According to QSGW, cubic LiZnSb has a theoretical band gap E_g of 1.43 eV.

According to DD-r2SCANH with spin-orbit coupling, orthorhombic RbLiO [Pnma] has a theoretical band gap E_g of 5.57 eV.

According to r2SCAN+rVV10, monoclinic Sn3S2Br2 [C2/m] has a net spin moment of 0.00 μB/atom.

According to a learned potential, harmonic, on a structure that the potential relaxed and DFT didn't, tetragonal Hf2TiGeO8 [I-4] has a lowest zone-center optical phonon frequency (MLIP, imaginary shown as negative) of 135 1/cm, a highest zone-centre mode wavenumber from an ML force field neglecting LO/TO splitting of 813 1/cm, a minimum phonon frequency over cell-doubling q-points with a machine-learned interatomic potential (negative values denote imaginary frequencies) of 44 1/cm, a most negative phonon frequency (MLIP, 0 if no imaginary modes) of 0 1/cm, an upper limit of the phonon spectrum predicted by an ML potential of 904 1/cm and an average phonon frequency from a machine-learning interatomic potential of 410 1/cm.

According to Boltzmann equation in PET-MAD (on a structure that the potential relaxed and DFT didn't), trigonal BaZn2P2 [P-3m1] (temperature: 300, grain: 50) has a mean lattice thermal conductivity κ_L at 300 K (BTE, machine learning potential) of 6.70 W/mK, a lattice thermal conductivity (LTC) along the highest-LTC direction, MLFF-based BTE, 300 K of 6.80 W/mK, a LTC in the most thermally resistive direction at 300 K from the phonon Boltzmann equation with MLIP force constants of 6.70 W/mK, a κ_L anisotropy (max/min) at 300 K from the phonon BTE with an ML potential of 1.02, an average isotopically pure lattice thermal conductivity at 300 K (BTE, machine-learning potential) of 7.00 W/mK and a mode-averaged relative phonon linewidth ⟨Γ/ω⟩ (MLFF + BTE, 300 K) of 2.0 %.

According to r2SCAN+rVV10, tetragonal CdInGaTe4 [I-4] has a theoretical band gap E_g of 1.48 eV.

According to DFT (r2SCAN), La2N [R-3m] has a net spin moment of 0.26 μB/atom.

At the r2SCAN+rVV10 level, cubic LaIn3 [Pm-3m] shows a density of 7.55 g/cc, an atomisation energy per atom of 3.64 eV per atom and a density of states at the Fermi level of 0.57 per eV per atom.